1. AgAlSe2O8 in C2/m, In substituting for Al, 1 in 4: SevenNet-0+D3(BJ) (machine-learned potential) substitution energy E$_{sub}$ 3.66 eV
2. Y2Ir3Zn in R-3m, Mn substituting for Ir, 1 in 12: r2SCAN+rVV10 substitution energy E$_{sub}$ 0.59 eV
3. TiSTe in P2/m, I dopant on a Te site (ITe), 1 of 8 replaced: optPBE-vdW (remark: doubtful: it includes the strain energy of another functional's geometry) substitution energy E$_{sub}$ -0.62 eV
4. magnesium phosphide (MgP$_2$) in Cmce, Pb dopant on a P site (PbP) (3-fold site), 1 of 48 replaced: PET-OMat-S (machine-learned potential) substitution energy E$_{sub}$ 1.92 eV
5. stannite Cu2ZnSiS4 in I-42m, Cl substituting for S, 1 in 16: r2SCAN+D3(BJ)-ATM (remark: doubtful: it includes the strain energy of another functional's geometry) substitution energy E$_{sub}$ 2.14 eV
6. orthorhombic perovskite LaMnO$_3$, Cd dopant on a Mn site (CdMn), 1 of 8 replaced: BEEF-vdW (remark: doubtful: it includes the strain energy of another functional's geometry) substitution energy E$_{sub}$ 2.08 eV
7. Sc-Ru-Sn compound ScRu$_4$Sn$_3$ in I4/mmm, As dopant on a Sn site (AsSn) (site 2 of 2), 1 of 12 replaced: HSE06 (remark: doubtful) substitution energy E$_{sub}$ 0.51 eV
8. ordered Cd$_{0.8}$Zn$_{0.2}$O in R3m, Cu dopant on a Zn site (CuZn), 1 of 4 replaced: PBEsol substitution energy E$_{sub}$ 2.47 eV
9. primitive tetragonal YRh$_4$B$_4$, N dopant on a B site (NB), 1 of 16 replaced: rev-vdW-DF2 (remark: doubtful: it includes the strain energy of another functional's geometry) substitution energy E$_{sub}$ 1.25 eV
10. FePt2Ni in P4/mmm, Ge substituting for Ni, 1 in 8: PET-OMat-S (machine-learned potential) substitution energy E$_{sub}$ -0.07 eV
11. ZrSiO4 in I41/amd, Se substituting for Si, 1 in 6: HSE06 (remark: doubtful: it includes the strain energy of another functional's geometry) substitution energy E$_{sub}$ 8.73 eV
12. barium gold oxide (BaAuO$_2$) in P6$_3$/mmc, N dopant on an O site (NO), 1 of 16 replaced: SevenNet-l3i5 (machine-learned potential) substitution energy E$_{sub}$ 3.79 eV
13. Mg-Pd-In compound Mg$_5$PdIn in P4/mmm, Cd dopant on an In site (CdIn), 1 of 4 replaced: optB86b-vdW (remark: doubtful: it includes the strain energy of another functional's geometry) substitution energy E$_{sub}$ 0.19 eV
14. rubidium silver carbide (RbAgC$_2$) in P4/mmm, N dopant on a C site (NC), 1 of 16 replaced: mBEEF (remark: doubtful: it includes the strain energy of another functional's geometry) substitution energy E$_{sub}$ -0.39 eV
15. Pt$_3$S$_2$Se$_2$Te$_2$ in P3m1, N dopant on a S site (NS) (site 2 of 2), 1 of 8 replaced: rVV10 substitution energy E$_{sub}$ 3.38 eV
16. kesterite CZGS in I-4, no. 82, Mo on the Zn site (Mo_Zn), site fraction 1/4: r2SCAN substitution energy E$_{sub}$ 2.39 eV
17. B$_3$P$_2$Sb in P3m1, S dopant on a P site (SP) (site 4 of 4), 1 of 16 replaced: r2SCAN+rVV10 substitution energy E$_{sub}$ 1.65 eV
18. potassium sodium iridium chloride (K$_2$NaIrCl$_6$) in I4/m, I dopant on a Cl site (ICl) (2-fold site), 1 of 18 replaced: HSE06 (remark: doubtful: it includes the strain energy of another functional's geometry) substitution energy E$_{sub}$ 0.92 eV
19. Ca-Ir-Ga-Al compound Ca$_2$Ir$_4$Ga$_3$Al in P$\bar{4}$m2, Zn dopant on a Ga site (ZnGa) (4-fold site), 1 of 12 replaced: HSE06 substitution energy E$_{sub}$ 0.85 eV
20. 1T-NbTe$_2$, Zr dopant on a Nb site (ZrNb), 1 of 9 replaced: r2SCAN+D3(BJ) substitution energy E$_{sub}$ -1.49 eV
21. La-Pd-Ga compound LaPdGa$_5$ in P4/mmm, Ce dopant on a La site (CeLa), 1 of 4 replaced: r2SCAN substitution energy E$_{sub}$ -0.12 eV
22. Sc3In3AlN7 in R3m, Y substituting for Sc (site 1 of 3), 1 in 9: HSE06 (remark: doubtful: it includes the strain energy of another functional's geometry) substitution energy E$_{sub}$ 0.93 eV
23. D011 NiAl$_3$, Pb dopant on an Al site (PbAl) (3-fold site), 1 of 24 replaced: PET-MAD-S 1.6 (machine-learned potential) substitution energy E$_{sub}$ 2.10 eV
24. chalcopyrite AgGaSe$_2$, Mo dopant on a Ga site (MoGa), 1 of 10 replaced: HSE06 (remark: doubtful: it includes the strain energy of another functional's geometry) substitution energy E$_{sub}$ 2.38 eV
25. D022 TiAl$_3$, In dopant on a Ti site (InTi), 1 of 16 replaced: r2SCAN substitution energy E$_{sub}$ 3.14 eV
26. pilsenite (Bi$_4$Te$_3$) in R$\bar{3}$m, Mg dopant on a Bi site (MgBi) (3-fold site), 1 of 16 replaced: r2SCAN+D3(BJ) substitution energy E$_{sub}$ 0.56 eV
27. ZrGe$_2$O$_6$ in C2/c, Sc dopant on a Zr site (ScZr), 1 of 4 replaced: r2SCAN (remark: doubtful: the cell may not be fully relaxed) substitution energy E$_{sub}$ 2.95 eV
28. orthorhombic V$_2$O$_5$ in Pmmn, Te dopant on a vanadium site ($\mathrm{Te_{V}}$), 1 of 8 replaced: optPBE-vdW substitution energy E$_{sub}$ 6.44 eV
29. In$_3$GaS$_4$Te$_2$ in Cm, N dopant on a S site (NS) (site 4 of 4), 1 of 12 replaced: PBEsol substitution energy E$_{sub}$ 2.67 eV
30. manganese chromium gallium sulfide (Mn$_2$Cr$_3$GaS$_8$) in R$\bar{3}$m, Fe dopant on a Mn site (FeMn), 1 of 4 replaced: r2SCAN+rVV10 substitution energy E$_{sub}$ 1.40 eV
31. scandium aluminum silicide (ScAl$_2$Si) in P4/mmm, In dopant on an Al site (InAl), 1 of 16 replaced: PBEsol substitution energy E$_{sub}$ 0.43 eV
32. Pt-In compound Pt$_2$In$_3$ in P$\bar{3}$m1, Sb dopant on an In site (SbIn) (6-fold site), 1 of 18 replaced: r2SCAN substitution energy E$_{sub}$ 1.12 eV